At the MACE-MPA-0 (machine-learned potential) level, the point defect Mg_In (site 1 of 3) in In3GaAl3P7 in R3m (1 in every 9 substituted) shows a substitution energy E_sub of -0.52 eV. At the r2SCAN level, the (100) surface of Pt2CuGa in I4/mmm (4.0 Å film) (remark: doubtful) shows a density of electronic states g(E) within roughly 0.2 eV on either side of the Fermi level of 0.475 states/eV per atom. According to vdW-DF, the neutral point defect Vac_Ti (site 1 of 2) in ScTi3 in Pmmn (32-atom host supercell, Ti-rich regime) (remark: doubtful: it includes the strain energy of another functional's geometry) has a defect formation energy of 2.03 eV. According to PBEsol, RhMn3Te8 in R-3m (remark: doubtful: it includes the strain energy of another functional's geometry) has a formation energy of -0.19 eV/atom. According to r2SCAN, the SrPd2In (10-10) surface in P63/mmc (7.9 Å thick film) has a mean NN distance of 2.781 angstrom, a slab thickness between the outermost nuclei of 6.090 angstrom and a separation of the closest pair of atoms of 2.671 angstrom. At the vdW-DF-C09 level, a (100) film of RuCoNiAl (about 7 Å thick, with Pt for the outermost Al) shows a density of electronic states g(E) within roughly 0.2 eV on either side of the Fermi level of 1.645 states/eV per atom, a spin polarization ratio near the Fermi energy of -29.13 % and a largest single-site spin moment (m_max) of 1.585 μB. At the HSE06 level, NbW3CoNi3Ge4 in Pm shows a formation energy of -0.12 eV/atom. According to r2SCAN, S substituting for F in SrY2F8 in P4/mmm (1 in 24) has a substitution energy E_sub of 5.79 eV.